Q: What does DFT (r2SCAN) give for the point defect V_In^{0} (next to 1 P and 3 Sb) in monoclinic ordered InP0.4As0.2Sb0.4 (Cm) (30-atom supercell) (remark: doubtful: the moment doesn't fit the electron count, so bands are partly filled on this k-mesh)?
A: The net spin magnetisation per cell is 0.778 μ_B and the largest local magnetic moment (spin contribution) is 0.259 μ_B.

Task: estimate the DFT-PBE result for a neutral O vacancy in NiO (R-3m) (28-atom cell) (remark: doubtful).
Answer: net spin magnetisation per cell 0.000 μ_B

Q: What does RPBE give for the point defect Ti_In (site 2 of 2) in rhombohedral InGa2As3 (R3) (on 1 of 4 sublattice sites)?
A: The net spin magnetisation per cell is 0.913 μ_B and the largest local magnetic moment (spin contribution) is 0.583 μ_B.

Q: What does DFT (LDA) give for the point defect V_In^{0} (site 4 of 5) in monoclinic ordered InP0.2As0.8 (Cm) (30-atom supercell)?
A: The net spin magnetisation per cell is 1.048 μ_B and the largest local magnetic moment (spin contribution) is 0.248 μ_B.

Q: What does DFT (LDA) give for the point defect C_N in trigonal Li2MnN2 (P-3m1) (12.5% C doping)?
A: The net spin magnetisation per cell is 11 μ_B and the largest local magnetic moment (spin contribution) is 2.975 μ_B.

Task: estimate the DFT-PBE result for Fe substituting for Co in B20 CoGe (P213) (1 in 16) (remark: doubtful: the moment doesn't fit the electron count, so bands are partly filled on this k-mesh).
Answer: net spin magnetisation per cell 1.961 μ_B and largest local magnetic moment (spin contribution) 1.127 μ_B

Q: What does SCAN give for the point defect La_Ca in novgorodovaite (CaCH2O3Cl) (on 1 of 4 sublattice sites)?
A: The net spin magnetisation per cell is 1 μ_B and the largest local magnetic moment (spin contribution) is 0.151 μ_B.

Q: What does DFT (r2SCAN) give for the point defect V_Se^{0} in hexagonal Sr3SeTe2 (P-6m2) (24-atom supercell)?
A: The net spin magnetisation per cell is 0.000 μ_B and the largest local magnetic moment (spin contribution) is 0.000 μ_B.

Q: What does DFT-PBE give for the point defect V_Sr^{0} in tetragonal Sr2ZnMoO6 (I4/m) (30-atom supercell)?
A: The net spin magnetisation per cell is 0.023 μ_B and the largest local magnetic moment (spin contribution) is 0.026 μ_B.

Q: What does rev-vdW-DF2+U give for Fe substituting for Zn (site 1 of 2) in MgZn4O5 (Imm2) (12.5% Fe)?
A: The net spin magnetisation per cell is 4 μ_B and the largest local magnetic moment (spin contribution) is 3.725 μ_B.

Q: What does PBE0 give for Ti substituting for In in ScInN2 (R-3m) (under +1.6% of biaxial strain in the (0001) plane ({111} on the underlying cubic axes), 1 in 7) (remark: doubtful)?
A: The net spin magnetisation per cell is 0.500 μ_B and the largest local magnetic moment (spin contribution) is 0.277 μ_B.

Q: What does DFT (r2SCAN) give for the point defect Sn_As in monoclinic K2GeAs2 (C2/c) (on 1 of 12 sublattice sites)?
A: The net spin magnetisation per cell is 1 μ_B and the largest local magnetic moment (spin contribution) is 0.177 μ_B.

Task: estimate the RPBE result for P substituting for Se (site 2 of 4) in Al2Se3 (R3) (1 in 24).
Answer: net spin magnetisation per cell 0.999 μ_B and largest local magnetic moment (spin contribution) 0.052 μ_B

Q: What does rSCAN give for the point defect V_Ge^{0} (site 1 of 2) in 4H-germanium (32-atom supercell)?
A: The net spin magnetisation per cell is 0.001 μ_B and the largest local magnetic moment (spin contribution) is 0.000 μ_B.

Task: estimate the AM05 result for the point defect Fe_Ga (site 1 of 2) in hexagonal InGa2N3 (P6_3mc) (on 1 of 12 sublattice sites).
Answer: net spin magnetisation per cell 4.999 μ_B and largest local magnetic moment (spin contribution) 3.738 μ_B

Q: What does PBE+D3(BJ) give for the point defect V_Hf^{0} in trigonal ordered Hf0.5Zr0.5S0.5Se1.5 (P3m1) (24-atom supercell) (remark: doubtful: the moment doesn't fit the electron count, so bands are partly filled on this k-mesh)?
A: The net spin magnetisation per cell is 2.152 μ_B and the largest local magnetic moment (spin contribution) is 0.156 μ_B.